Simulation summary

In2Hg2Sr [I4/mmm, no. 139] was studied in r2SCAN, where its wavelength of the dip in reflectivity equals 410 nm and its reflectance at the local minimum of the reflection spectrum equals 58 %.
Within r2SCAN, CaCoRuAs2 [I-4m2] is found to have a wavelength of the dip in reflectivity of 720 nm and a reflectance at the local minimum of the reflection spectrum of 50 %.
Within r2SCAN, FeMnV [P3m1, no. 156] is found to have a wavelength of the dip in reflectivity of 510 nm and a reflectance at the local minimum of the reflection spectrum of 53 %.
La3MgAg2 [P4/mmm] was studied in r2SCAN, where its wavelength of the dip in reflectivity equals 570 nm and its reflectance at the local minimum of the reflection spectrum equals 52 %.
MnCrB4 [Immm, no. 71] was studied in r2SCAN, where its wavelength of the dip in reflectivity equals 550 nm and its reflectance at the local minimum of the reflection spectrum equals 46 %.
Within r2SCAN, SrYIn [P4/nmm] is found to have a wavelength of the dip in reflectivity of 610 nm and a reflectance at the local minimum of the reflection spectrum of 40 %.
Within r2SCAN, ordered YAu2Ga0.5Al1.5 [P-4m2, no. 115] is found to have a wavelength of the dip in reflectivity of 400 nm and a reflectance at the local minimum of the reflection spectrum of 42 %.
PtCaP2 [P2/m, no. 10] was studied in r2SCAN, where its wavelength of the dip in reflectivity equals 480 nm and its reflectance at the local minimum of the reflection spectrum equals 38 %.